Calculated properties

- MoSi2 (molybdenum disilicide) (I4/mmm), freestanding [110]-oriented nanowire, 0.82 nm in diameter,, 18 atoms per unit cell, composition Mo6Si12: RPBE on rescaled r2SCAN geometries (remark: functionals differ widely on its moments; its moments gain little, and may vanish with more k-points) Fermi-level DOS per atom 0.682 states/(eV atom)
- RuAl (ruthenium aluminide) (Pm-3m), isolated 0.63 nm thick (110) slab, thickness of 3 atomic planes: PBEsol on rescaled r2SCAN geometries Fermi-level DOS per atom 0.953 states/(eV atom)